DFT results

Q: What does rev-vdW-DF2 give for the surface step chd* → cyclo[CH2CHCHCHCHCH]* + H* on the Mo(110) surface carrying 1.7 preadsorbed C6H6 per nm² (1.75 nm² cell, chd: 1,3-cyclohexadiene)?
A: The breaking C-H bond distance at the TS is 1.48 angstrom, the ν‡ (magnitude of the imaginary frequency, fixed slab) is 799 cm^-1, the net adsorbate charge at the transition state from Bader analysis is -1.13 e and the ZPE correction to the forward barrier is -0.09 eV.

Task: estimate the rev-vdW-DF2 result for the reaction cyclo[CH(CH2CH3)CH2CH2CH2CH2]* → cyclo[C(CH2CH3)CH2CH2CH2CH2]* + H* on Co/Si-terminated CoSi2(110).
Answer: breaking C-H bond distance at the TS 1.74 angstrom, ν‡ (magnitude of the imaginary frequency, fixed slab) 705 cm^-1, net adsorbate charge at the transition state from Bader analysis -0.26 e and ZPE correction to the forward barrier -0.11 eV

Q: What does rev-vdW-DF2 give for Ir(acac)2* + O* → Ir(CH3C(O)CHC(CH2)O)(acac)* + OH* on Ir(100) (acac: acetylacetonate) (remark: the barrier may be too low, as DFT didn't follow the whole path; the barrier may be far too high, as the path may not begin at the reactant's lowest pose)?
A: The breaking C-H bond distance at the TS is 1.49 angstrom, the hydrogen-oxygen distance in the activated complex (bond being formed) is 1.13 angstrom, the ν‡ (magnitude of the imaginary frequency, fixed slab) is 714 cm^-1, the net adsorbate charge at the transition state from Bader analysis is -0.95 e and the ZPE correction to the forward barrier is -0.05 eV.

Task: estimate the rev-vdW-DF2 result for conversion of the ring species cyclo[C(CH2O)CHCHCHCH]* to cyclo[C(CHO)CHCHCHCH]* with release of H* onto Rh(100).
Answer: breaking C-H bond distance at the TS 1.64 angstrom, ν‡ (magnitude of the imaginary frequency, fixed slab) 706 cm^-1, net adsorbate charge at the transition state from Bader analysis -0.51 e and ZPE correction to the forward barrier -0.19 eV

Task: estimate the rev-vdW-DF2 result for the reaction NiCp(NO)* → Ni(cyclo[CCHCHCHCH])(NO)* + H* on Ni/Si-terminated NiSi(111) precovered with 2.6 Si per nm² (A = 1.16 nm²).
Answer: breaking C-H bond distance at the TS 1.59 angstrom, ν‡ (magnitude of the imaginary frequency, fixed slab) 961 cm^-1, net adsorbate charge at the transition state from Bader analysis -2.39 e and ZPE correction to the forward barrier -0.19 eV

Q: What does rev-vdW-DF2 give for the reaction Ti(CH3CH(CH3)O)4* → Ti(CH3CH(CH3)O)3(CH3C(CH3)O)* + H* on Si/Ti-terminated Ti5Si3(0001) (remark: the program warned about an electronic state)?
A: The breaking C-H bond distance at the TS is 1.55 angstrom, the ν‡ (magnitude of the imaginary frequency, fixed slab) is 1013 cm^-1, the net adsorbate charge at the transition state from Bader analysis is -1.09 e and the ZPE correction to the forward barrier is -0.23 eV.

Task: estimate the rev-vdW-DF2 result for the N(CH3)2* → CH3NCH2* + H* step on the (101) face of Al/Cu-terminated θ-CuAl2.
Answer: breaking C-H bond distance at the TS 1.85 angstrom, ν‡ (magnitude of the imaginary frequency, fixed slab) 444 cm^-1, net adsorbate charge at the transition state from Bader analysis -0.84 e and ZPE correction to the forward barrier -0.19 eV